Q: What does PET-OMat-S (machine-learned potential) give for Cr3Co [Pm-3n]?
A: The shear modulus (Hill average) is 105.2 GPa, the Young's modulus (Hill average) is 272.6 GPa, the elastic constant C11 is 415.1 GPa, the elastic constant C12 is 126.7 GPa, the elastic constant C44 is 84.96 GPa and the Poisson's ratio (Hill average) is 0.296.

Task: estimate the Stillinger-Weber (force field) result for Cd3Hg2Se5 [Imm2].
Answer: shear modulus (Hill average) 25.68 GPa, Young's modulus (Hill average) 66.30 GPa, Poisson's ratio (Hill average) 0.291, longitudinal speed of sound in a polycrystal 3.590 km/s, transverse speed of sound in a polycrystal 1.950 km/s and elastic Debye temperature 213.7 K

Q: What does PBEsol give for Ir3Si2 [P-3m1]?
A: The volume is 14.0 Å³ per atom.

Task: estimate the PET-OMAD-S+D3(BJ) (machine-learned potential) result for Ba3Bi2As4 [C2/c].
Answer: formation energy -0.68 eV per atom

Q: What does PET-OMAD-S (machine-learned potential) give for Cs4MgCdSn2 [C2/m] (C2/m-type order, 33% pairs of dissimilar atoms)?
A: The formation energy is -0.20 eV per atom.

Task: estimate the HSE06 result for SrY2Se4 [P2/m].
Answer: calculated band gap 2.11 eV

Task: estimate the PET-OMAD-S (machine-learned potential) result for CaCu6Ga2 [P4/mmm] (on the lattice of CaCu6Si2).
Answer: shear modulus (Hill average) 37.85 GPa, Young's modulus (Hill average) 102.9 GPa, elastic constant C11 194.9 GPa, elastic constant C12 40.00 GPa, elastic constant C13 122.0 GPa and elastic constant C33 177.8 GPa

Task: estimate the PBEsol result for CoPd7 [Fm-3m].
Answer: magnetic moment 0.52 μB per atom

Task: estimate the DD-r2SCANH result for Ba2PbWO6 [C2/m].
Answer: calculated band gap 3.40 eV

Q: What does r2SCAN+rVV10 give for CdSn2O2Cl2 [C2/m]?
A: The hole mass (harmonic mean over directions) is 1.178 m_e.

Task: estimate the HSE06 result for Fe2Al2Si [P-3m1].
Answer: elastic constant C33 320.1 GPa, elastic constant C44 88.43 GPa, Poisson's ratio (Hill average) 0.303, longitudinal speed of sound in a polycrystal 7.541 km/s, transverse speed of sound in a polycrystal 4.007 km/s and elastic Debye temperature 571.7 K

Q: What does SCAN give for TaGe2 [P6222]?
A: The density of states within about 0.2 eV of the Fermi level is 0.363 states/eV per atom.